At the r2SCAN meta-GGA level, B20 ruthenium monosilicide (uniaxial [001] strain of -1.5%) shows a volume per atom of 13.0 Å³/atom. At the r2SCAN meta-GGA level, ZnCu₂Hf (P4/mmm, #123) (remark: doubtful: the k-mesh, or the interpolation on it, may be too coarse) shows a unit-cell edge length a of 4.085 Å and a length of lattice vector c of 3.589 Å.